Simulation summary

* amorphous Ga-Zn oxide (Ga:Zn = 1:1), O atom (bonded to 1 Ga and 2 Zn; 3.07 Å from the defect) at an O vacancy (charge 0; the missing O was bonded to 1 Ga and 2 Zn; nearest metals Ga at 1.5 Å, Zn at 1.6 Å, Zn at 1.8 Å, Zn at 2.9 Å and Zn at 3.8 Å): r2SCAN (remark: such values missed their lab check; a learned potential made the glass) NQCC C_Q for ¹⁷O 4.86 MHz, η_Q 0.33
* amorphous oxide with a metal composition of In:Ga:Zn = 1:1:2, O atom (bonded to 3 In and 1 Zn; 2.86 Å from the defect) at an O vacancy (charge +2; the missing O was bonded to 2 In and 2 Zn; nearest metals Zn at 1.8 Å, In at 2.3 Å, In at 2.3 Å, Zn at 2.8 Å and Ga at 3.3 Å): r2SCAN (remark: such values missed their lab check; a learned potential made the glass) NQCC C_Q for ¹⁷O -2.24 MHz, η_Q 0.76
* amorphous In-Zn oxide (In:Zn = 2:1), O atom (bonded to 2 In and 1 Zn; 3.32 Å from the defect) at an O vacancy with one H 2.7 Å away (charge -1; as H on metal; the missing O was bonded to 3 In and 1 Zn; the metals nearest to the vacant site are In at 1.5 Å, In at 2.1 Å, Zn at 2.2 Å, In at 2.4 Å and In at 3.7 Å): HSE06 on r2SCAN geometries (remark: such values missed their lab check; a learned potential made the glass; it may ionize in a larger cell; metals trap two of the electrons, and in HSE06 such forms are almost never as stable as charge +1) NQCC C_Q for ¹⁷O 5.41 MHz
* amorphous oxide with a metal composition of In:Ga:Zn = 2:1:2, O atom (neighbours Ga at 1.85 Å (which has 4 O), Zn at 2.04 Å (3 O), In at 2.18 Å (5 O), Zn at 2.43 Å (5 O); 3.59 Å from the defect) at an O vacancy with one H 3.5 Å away (charge -1; as H on metal; the missing O was bonded to 2 In and 1 Zn; the metals nearest to the vacant site are In at 1.6 Å, Zn at 1.7 Å, Zn at 1.8 Å, In at 3.6 Å and Zn at 4.0 Å): r2SCAN (remark: such values missed their lab check; a learned potential made the glass; metals trap two of the electrons, and in HSE06 such forms are almost never as stable as charge +1) NQCC C_Q for ¹⁷O 3.71 MHz, η_Q 0.80
* amorphous In-Ga oxide (In:Ga = 1:2), O atom (bonded to 3 In; 3.33 Å from the defect) at interstitial H (charge -1; as a hydroxyl; nearest metals Ga at 2.4 Å, Ga at 2.5 Å, Ga at 2.5 Å, In at 2.9 Å and Ga at 3.2 Å): LAK on r2SCAN geometries (remark: such values missed their lab check; a learned potential made the glass; metals trap two of the electrons, and in HSE06 such forms are almost never as stable as charge +1) NQCC C_Q for ¹⁷O 5.49 MHz
* amorphous oxide with a metal composition of In:Ga:Zn = 5:1:6, O atom (bonded to 2 In, 1 Ga and 1 Zn at 1.82 to 2.25 Å), defect-free, melt-quenched sample 6: r2SCAN (remark: such values missed their lab check; a learned potential made the glass) NQCC C_Q for ¹⁷O 3.49 MHz, η_Q 0.75
* amorphous In-Ga-Zn oxide (In:Ga:Zn = 2:1:3), O atom (bonded to 1 In and 2 Zn; 3.74 Å from the defect) at an O vacancy with one H 3.6 Å away (charge -1; as H on metal; the missing O was bonded to 1 In, 2 Ga and 1 Zn; the metals nearest to the vacant site are Ga at 1.3 Å, In at 1.7 Å, Zn at 2.7 Å, Ga at 3.1 Å and Zn at 3.3 Å): r2SCAN (remark: such values missed their lab check; a learned potential made the glass; metals trap two of the electrons, and in HSE06 such forms are almost never as stable as charge +1) NQCC C_Q for ¹⁷O 4.67 MHz, η_Q 0.21
* amorphous Ga2O3 (a-Ga2O3), O atom (bonded to 3 Ga at 1.87 to 1.96 Å), defect-free, melt-quenched sample 5: HSE06 on r2SCAN geometries (remark: such values missed their lab check; a learned potential made the glass) NQCC C_Q for ¹⁷O 5.40 MHz